DFT-PBEsol predicts that the band of the Si-O stretch of OH bonded to Hf and Si (one mode per cell) at the reacting site after the step O-HfCl3* + HCOOH → O-HfCl2(O2CH)* + HCl (earlier: HfCl4 binds at O-H and loses Cl as HCl) on SiO2(101) (α-cristobalite, 4.9 single silanols/nm²) (1.6 nm² surface cell) (remark: not checked against measurements; another conformer than in r2SCAN+rVV10; the product may have lower forms; rough, from few k-points) has an absolute IR intensity A per cell (E ∥ surface, both directions summed) of 230 km/mol.